{"compound": "Ba₅Pt₂Ga₂O₅", "space_group": "P4/mmm, tetragonal", "method": "DFT (r2SCAN)", "bulk modulus K [GPa]": 86}
{"compound": "Pd4In3GaSb4", "space_group": "P-43m", "method": "DFT (r2SCAN)", "bulk modulus K [GPa]": 93}
{"compound": "NaHf3N4", "space_group": "P63mc", "method": "DFT (r2SCAN)", "bulk modulus K [GPa]": 165}
{"compound": "rock-salt RbBr", "space_group": "Fm3̄m, cubic", "method": "r2SCAN+rVV10", "bulk modulus K [GPa]": 16, "measured": "bulk modulus = 13 GPa (NaCl structure, 298 K, adiabatic)"}
{"compound": "Ca₂ZnN₂", "space_group": "I4/mmm, tetragonal", "method": "DFT (r2SCAN)", "bulk modulus K [GPa]": 88}
{"compound": "Y₅AgZnBi", "space_group": "Fmmm, orthorhombic", "method": "DFT (r2SCAN)", "bulk modulus K [GPa]": 59}
{"compound": "Rb₅Ce₂GdS₈", "space_group": "C2/m, monoclinic", "method": "r2SCAN+rVV10", "bulk modulus K [GPa]": 39}
{"compound": "RuIr2Zn9", "space_group": "R-3m", "method": "DFT (r2SCAN)", "bulk modulus K [GPa]": 156}
{"compound": "calcium ferrite-type NaV₂O₄", "method": "DFT (r2SCAN)", "bulk modulus K [GPa]": 168}
{"compound": "Pr₄YAu₂Bi", "space_group": "I4/mcm, tetragonal", "method": "r2SCAN+rVV10", "bulk modulus K [GPa]": 60}
{"compound": "ScZr₆Sn₂N₆", "space_group": "R3̄m, rhombohedral", "method": "DFT (r2SCAN)", "bulk modulus K [GPa]": 176}
{"compound": "Nb₁₄S₅", "space_group": "Pnma, orthorhombic", "method": "DFT (r2SCAN)", "bulk modulus K [GPa]": 196}